We ran PET-OMat-S (machine-learned potential) on monoclinic Al8ZrCa (C2/m) and found that its ΔH_f is -0.1 eV atom⁻¹.
When trigonal ordered Ga0.75Al0.25As (P3m1) is calculated with r2SCAN, the calculated E_g is 1.1 eV. When Ga0.75Al0.25As (alloy, F-43m) is measured, the band gap is 1.81 eV (film, 300 K, direct, reflectivity).